* WScMgCaO6 [Cm]: r²SCAN+D3(BJ)-ATM energy of formation -3.0 eV per atom
* IrPt3 [Pm-3m]: DFT-r2SCAN density 21.50 g/cm³, mean distance to the nearest neighbour 2.769 Å, lattice constant a 3.916 Å, mean distance from the Pt site to its 12 nearest neighbours 2.769 Å
* Sr2N2Cl [C2/c]: DFT (LDA) (remark: doubtful: it includes the strain energy of another functional's geometry) energy of formation -1.5 eV per atom
* TiZrSb [P4/nmm]: PBEsol+DMFT largest lasting moment of a d shell in the paramagnet 0.298 μB, largest instantaneous moment of a d shell 1.685 μB, mass enhancement of the quasiparticles 1.249
* cinnabar CdTe, +1.2% biaxial strain in the (10-10) plane: r²SCANh calculated smallest direct gap 1.260 eV [observed: unstrained CdTe (F-43m): band gap = 1.45 eV (bulk)]
* HfSrAs2O8 [P-3m1]: r²SCAN+D3(BJ) hole mass (harmonic mean over directions) 2.330 m_e
* GaRhFeZr [F-43m], at 12 GPa: PET-OMAD-S (machine-learned potential) (remark: without LO-TO splitting) top optical phonon 249 cm⁻¹
* Co4GaAl2Sn [Pmmm]: AM05 (remark: doubtful: it includes the strain energy of another functional's geometry) energy of formation -0.4 eV per atom
* Pb4Te2BrCl3 [Cm]: r²SCAN+rVV10 mean electron mass 0.25 electron masses
* Ni3CuLa6 [Amm2]: DFT-PBEsol calculated band gap 0.0 eV
* CuPd2 [I4/mmm], on the lattice of Au2Cu: EAM (force field) lowest optical phonon at the zone centre (negative if imaginary) 91.14 cm⁻¹
* MnCo2Al [Fm-3m]: DFT-r2SCAN volume 11 Å³ per atom